Calculated properties

crystal  symmetry  system  method  remark  surface energy [J m⁻²]  lab value
AgAl  R3̄m  (112̄0) surface plane, 8.9 Å thick  optB88-vdW  doubtful: it includes the strain energy of another functional's geometry  0.93  -
h-magnesium oxide  P6₃/mmc  (0001) surface plane, 6.3 Å thick  DFT (PBE)  -  0.78  MgO (phase not stated): surface energy = 1.2 J/m² (single crystal, 77 K, approximate mean effective surface energy to initiate cleavage, pre-cracked and tested at -196 C, double-cantilever beam cleavage)